hybrid DFT (HSE06) run on Ta4NiP(101) in P4/mcc, 3.8 Å thin film finished: density of states within about 0.2 eV of the Fermi level = 0.534 states/eV per atom
HISS+SOC run on scheelite-type lanthanum arsenate finished: theoretical widest gap near the Fermi level = 7.560 eV, theoretical gap between filled and empty levels = 7.560 eV
DFT (r2SCAN) run on Co4Cu3Ag3Al4 in P-1 finished: theoretical band gap = 0.00 eV
DFT (r2SCAN) run on ordered RhAsTe0.5Se0.5 in P21 (remark: doubtful) finished: hole mass (harmonic mean over directions) = 0.316 m_e
HISS run on L12 trinickel silicide, Be_Si, on 1 of 8 sublattice sites finished: density of states within about 0.4 eV of the Fermi level = 0.496 states/eV per atom
DFT (r2SCAN) run on Sc6TeO12 in R-3, (10-11) surface, 11.8 Å film finished: electron affinity = 2.93 eV
DFT (r2SCAN) run on SrPd6Si4 in P-6m2, Pt substituting for Pd (12-fold site), 1 in 18 finished: lattice constant a = 7.078 Å, lattice constant c = 3.991 Å, mean distance from the doped site to its 12 nearest neighbours = 2.818 Å, change in volume per atom = 0.008 %
PET-MAD-S 1.6+D3(BJ) (machine-learned potential) run on Rb3SF in Pm-3m finished: volume = 29.1 Å³/atom
TPSS run on Ga5AlP5As in P1, Te_P (site 5 of 5), on 1 of 10 sublattice sites (remark: doubtful: it includes the strain energy of another functional's geometry) finished: substitution energy = 1.37 eV
DFT (r2SCAN) run on Zr2NiP2 in P63/mmc, (11-20) surface, 7.5 Å film finished: density of states within about 0.2 eV of the Fermi level = 0.604 states/eV per atom
hybrid DFT (HSE06) run on Zr5TiZn6 in Cmmm finished: density of states within about 0.4 eV of the Fermi level = 0.328 states/eV per atom
DFT (r2SCAN) run on InSb2O4Br in P4/mmm, Cl substituting for Br, 1 in 4 finished: substitution energy = -0.33 eV